Computed values

We ran AM05 on PtTa2S6 [C2/m] and found that its calculated band gap is 0.00 eV.